DFT results

OH-terminated amorphous SiO2 (4.1 OH nm⁻²), reaction O-[C3H9Si]* + TiBr4 → O-TiBr3* + [C3H9Si]Br at a full inhibitor layer of (dimethylamino)trimethylsilane (bound by SiMe3(NMe2) + H* → SiC3H9* + C2H7N; 2.8 per nm²), less one molecule per cell,, 1.45 nm² surface unit cell | ωB97M-V//r2SCAN+rVV10 (remark: not checked against measurements; one patch of a glass that a learned potential made; the slab has a lower form) | transition-state level, with the zero of energy at the separated reactants 1.19 eV | surface reaction barrier starting from the adsorbed state 1.77 eV | final-state energy with products adsorbed, relative to reactants at infinite separation -0.18 eV | ΔE_rxn (separated reactants → separated products) 0.04 eV
clean W(110), reaction W(CO)6 → W(CO)5* + CO* at a full inhibitor layer of butanethiol (bound by BuSH → C4H9S* + ½ H2; 6.1 per nm²), at a gas pressure of 10 Pa, in a 1.48 nm² simulation cell | transition-state theory on r2SCAN+rVV10 (remark: not checked against measurements; from a constrained structure, not a true saddle; other bonds change too; the final products' energy is unknown; the inhibitors move aside, over an unknown barrier; the top may be a constrained point on the way into the layer; with estimated vibrations) | log10(net TOF / s⁻¹) at 150 °C, without competing reactions -63.0 | log10(net TOF / s⁻¹) at 250 °C, without competing reactions -51.6 | log10(net TOF / s⁻¹) at 350 °C, without competing reactions -43.9
bare TiN(100), reaction MoCl5 → MoCl4* + Cl* at a full inhibitor layer of methanesulfonic acid (bound by MeSO3H → CH3SO3* + ½ H2; 5.6 per nm²), less one molecule per cell,, 1.78 nm² cell, gas at 10 Pa | transition-state theory on r2SCAN+rVV10 (remark: not checked against measurements; each molecule is taken to wait as the bound ion; from a constrained structure, not a true saddle; with estimated vibrations) | log10(k_−1/s⁻¹) for the reverse step at 400 °C 7.6
clean Co(0001), reaction Ru(tmm)(CO)3 → Ru(tmm)(CO)2* + CO* (Ru(tmm)(CO)3 = tricarbonyl(trimethylenemethane)ruthenium) at a full inhibitor layer of trimethoxy(propyl)silane (bound by Si(nPr)(OMe)3 → SiC6H15O3* + ½ H2; 1.4 per nm²), 1.47 nm² surface unit cell | optB88-vdW//r2SCAN+rVV10 (remark: not checked against measurements; the inhibitors move aside, over an unknown barrier) | final-state energy with products adsorbed, relative to reactants at infinite separation -2.26 eV
OH-terminated amorphous HfO2 (6.7 OH nm⁻²), inhibitor layer of (dimethylamino)dimethyl(octyl)silane (bound by SiMe2(nOct)(NMe2) + H* → SiC10H23* + C2H7N), supercell area 1.19 nm², surface density 0.8 molecules per nm² | r2SCAN+rVV10 (remark: one patch of a glass that a learned potential made; sensitive to the site; this layer may not form) | covered area fraction (van der Waals spheres) 0.56 | maximum opening diameter 4.8 angstrom | mean top-atom height of the adsorbed molecules above the surface 4.6 angstrom
clean Ru(0001), reaction Ru(tmm)(CO)3 → C7H5O3Ru* + H* (by C-H scission; Ru(tmm)(CO)3 = tricarbonyl(trimethylenemethane)ruthenium) at a full inhibitor layer of diethyl disulfide (bound by Et2S2 → 2 C2H5S*; 2.5 per nm²), at a gas pressure of 10 Pa, in a 1.57 nm² simulation cell | transition-state theory on r2SCAN+rVV10 (remark: not checked against measurements; an unconfirmed saddle; assumes that the H is carried off; the inhibitors move aside, over an unknown barrier; with estimated vibrations) | log10(net TOF / s⁻¹) at 150 °C, without competing reactions -8.5 | log10(net TOF / s⁻¹) at 250 °C, without competing reactions -7.1 | log10(net TOF / s⁻¹) at 350 °C, without competing reactions -6.2
clean Mo(110), H2 adsorbed on a full inhibitor layer of HCOOH (bound by HCOOH → CHO2* + ½ H2; 7.2 per nm²), 1.54 nm² surface unit cell | r2SCAN+rVV10 | change in the surface-normal dipole moment per cell on adsorption, positive if its positive end is on the vacuum side -0.03 e Å | change in work function upon adsorption 0.04 eV | ZPE correction to the adsorption energy 0.07 eV | entropy change on adsorption (harmonic approximation, 250 °C, 1 bar) -79 J/(mol K)
hydroxyl-covered wurtzite ZnO(0001) (bridging OH coverage 5.6 nm⁻²), bis(ethylcyclopentadienyl)ruthenium adsorbed on a full inhibitor layer of aniline (bound by aniline + OH* → C6H6N* + H2O; 4.9 per nm²), 1.44 nm² surface unit cell | transition-state theory on optB88-vdW//r2SCAN+rVV10 (remark: not checked against measurements; the polar slab has an unscreened field; with estimated vibrations) | Arrhenius E_des for intact molecular desorption at 250 °C 0.86 eV | base-10 logarithm of the rate constant for desorption of the intact molecule in s⁻¹ at 150 °C 7.9 | base-10 logarithm of the rate constant for desorption of the intact molecule in s⁻¹ at 250 °C 9.9 | base-10 logarithm of the rate constant for desorption of the intact molecule in s⁻¹ at 350 °C 11.2
clean Cu(111), reaction [C4H9S]* + Cu(hfac)2 → hfac* + [C4H9S]Cu(hfac) (Cu(hfac)2 = bis(hexafluoroacetylacetonato)copper) at a full inhibitor layer of butanethiol (bound by BuSH → C4H9S* + ½ H2; 6.1 per nm²), less one molecule per cell,, at a gas pressure of 10 Pa, in a 1.48 nm² simulation cell | transition-state theory on r2SCAN+rVV10 (remark: not checked against measurements; a surface atom is drawn up, over an unknown barrier; from a constrained structure, not a true saddle; with estimated vibrations) | log10 of the reaction probability per surface collision at 250 °C -17.9
clean C54-TiSi2(001), reaction MoO2Cl2 → MoO2Cl* + Cl* at a full inhibitor layer of butylphosphonic acid (bound by BuPO3H2 → PC4H10O3* + H*; 3.8 per nm²), less one molecule per cell,, at a gas pressure of 10 Pa, in a 1.57 nm² simulation cell | transition-state theory on optB88-vdW//r2SCAN+rVV10 (remark: not checked against measurements; from a constrained structure, not a true saddle; no saddle was found; the slab has a lower form; with estimated vibrations) | log10(net TOF / s⁻¹) at 250 °C, without competing reactions 4.2 | log10(net TOF / s⁻¹) at 400 °C, without competing reactions 4.2 | log10(net TOF / s⁻¹) at 550 °C, without competing reactions 4.1
β-Si3N4(0001) with 6.0 Cl and 6.0 NH per nm², reaction N-H* + RuO4 → N-RuO3(OH)*, 1.50 nm² cell | r2SCAN+rVV10 | final-state (FS) bond length of the new H–O bond 0.98 angstrom | final-state (FS) bond length of the new Ru–N bond 2.37 angstrom
bare cubic-phase TaN(100) with a distortion, reaction Ru(EtCp)(NC4H4) → Ru(EtCp)* + NC4H4* (Ru(EtCp)(NC4H4) = (ethylcyclopentadienyl)(pyrrolyl)ruthenium), 1.54 nm² surface unit cell | r2SCAN+rVV10 (remark: not checked against measurements; a structure isn't fully relaxed; the ideal slab's distortion is peculiar to this cell) | final-state energy with products adsorbed, relative to reactants at infinite separation -3.65 eV